Calculations on the band of the Si-O stretch of O bonded to Hf and Si (mixed with the Hf-O stretch of O bonded to Hf and Si; bend of OH bonded to Si; one mode per cell) at the reacting site after the step Si-O-H* + HfCl4 → Si-O-HfCl3* + HCl (earlier: SiCl4 binds at O-H and loses Cl as HCl, then H2O replaces the grafted group's Cl with OH, releasing HCl (three times)) on α-cristobalite SiO2(101) with 4.9 single silanols per nm² (1.6 nm² cell) with r2SCAN+rVV10 (remark: such values missed their lab check in r2SCAN+rVV10; the product may have lower forms) yield a harmonic wavenumber of 1028 cm-1 and a harmonic wavenumber with D in place of H of 1027 cm-1.